Computed values

PBE run on barium titanium tin oxide (Ba₂TiSnO₆) in No. 123 finished: average electron effective mass = 0.29 m₀